| Crystal | Case | Functional | Remark | Zr 3d XPS binding energy difference (solid vs. Fermi level minus gas-phase ZrF₄ vs. vacuum level) [eV] |
|---|---|---|---|---|
| monoclinic ZrO2(010) between TiN(001) electrodes | Zr atom (bonded to 4 O at 2.02 to 2.17 Å and 1 N at 2.22 Å; 2.0 Å from the defect's centre; 2.3 Å into the monoclinic ZrO2(010) from the electrode's outer plane) at an O vacancy (2.0 Å into the monoclinic ZrO2(010) from the electrode's outer plane) in a stack | r2SCAN ΔSCF | atoms' shifts narrowly missed their lab check; one small model of the interface; the stack has a lower, rebuilt form; the stack's own moments are left out; a final state screened by an electron from the metal, up to 1 eV under the poorly screened one; the oxide's binding energies are probably too high | -9.97 |
| orthorhombic Hf0.5Zr0.5O2 between W(001) electrodes with 6.0 more O per nm² | Zr atom (bonded to 6 O at 2.07 to 2.25 Å and 1 F at 2.13 Å; bonded to the added F; 2.8 Å into the orthorhombic Hf0.5Zr0.5O2 from the electrode's outer plane that the polarization points towards) at F on O's site (2.4 Å into the orthorhombic Hf0.5Zr0.5O2 from the electrode's outer plane that the polarization points towards) in a stack | r2SCAN ΔSCF | atoms' shifts narrowly missed their lab check; one small model of the interface; the stack has a lower, rebuilt form; a final state screened by an electron from the metal, up to 1 eV under the poorly screened one; the oxide's binding energies are probably too high | -9.69 |